Computed values

NiAs-type NiTe [P63/mmc], -1.5% biaxial strain in the (0001) plane by LDA -> electronic density of states near the Fermi level (within about 0.2 eV) 0.592 states/eV per atom, Fermi-surface average of vF 4.896 10⁵ m/s, energy difference ΔE with respect to the unstrained lattice 4.975 meV per atom, average in-plane normal stress (+ tensile, − compressive) -3.135 GPa